PBE predicts that CsO (Immm) has a mean electron mass of 0.59 m_e. PBEsol gives GeMg2O6Ti (R3, no. 146) a mean electron mass of 1.36 m_e.